DFT results

formula, symmetry, system, method, remark, result
tetragonal zircon VBiO4, -, -, GLLB-SC, -, calculated Eg (direct) 3.921 eV
Rb3MnO4, I-42m, at 0.5 GPa, r2SCAN meta-GGA, -, average volume per atom 20.5 Å3/atom
Pb3ZnSe2Te2, Pmm2, -, GGA-PBEsol, doubtful: the gap is so narrow that the bands may be inverted, reciprocal of the direction-averaged inverse hole effective mass 0.096 m_e
Ga2AlTi6N3, "C2/m, monoclinic", C2/m order with 67% unlike pairs, GGA-PBEsol, -, density of states N(E) averaged over approximately EF ± 0.4 eV 0.458 states/eV per atom
InKFr2Cl6, "Fm-3m, cubic", -, GGA-PBEsol, without LO-TO splitting, top zone-centre optical mode 286 cm-1
Al4Co4TaTi3, "Pmm2, orthorhombic", -, PET-OMat-S (machine-learned potential), -, average volume per atom 13.9 Å3/atom
AlAg3B8, "P6/mmm, hexagonal", on the lattice of Mg3AlB8, GGA-PBEsol, -, density of states N(E) averaged over approximately EF ± 0.4 eV 0.235 states/eV per atom
NiNbSi, "Imma, orthorhombic", -, BEEF-vdW, -, E_f -0.64 eV/atom
PbCdAu2S3Te, "Cm, monoclinic", -, MVS, -, calculated VBM–CBM gap 0.00 eV
CoRh5, "Cmmm, orthorhombic", -, r2SCAN meta-GGA, doubtful: it includes the strain energy of another functional's geometry, E_f 0.03 eV/atom
C2H6N4Se2, "P21/c, monoclinic", at 4.5 GPa, r2SCAN+D3(BJ), -, CBM effective mass 1.80 m_e
Bi2Ag6Cu, "P-62m, hexagonal", -, GGA-PBEsol, -, E_f 0.15 eV/atom
Mn2B2Ge, "Cmmm, orthorhombic", -, r2SCAN meta-GGA, -, density of states N(E) averaged over approximately EF ± 0.2 eV 0.714 states/eV per atom; spin polarization near the Fermi level -34.33 %; max. atomic spin moment ms 2.110 μB
InKF3, "R3, rhombohedral", -, HSE06 hybrid DFT, -, CBM effective mass 0.72 m_e
HfAg3F7, "Cm, monoclinic", -1.2% uniaxial strain along [100], r2SCAN meta-GGA, doubtful, reciprocal of the direction-averaged inverse hole effective mass 8.311 m_e
Pt5ScAs, "P4/mmm, tetragonal", on the lattice of YPt5As, PET-OMat-S (machine-learned potential), -, shear modulus (VRH average) 50.37 GPa; Hill Young's modulus EH 134.9 GPa; C11 205.0 GPa; C12 112.3 GPa; C13 107.6 GPa; C33 194.6 GPa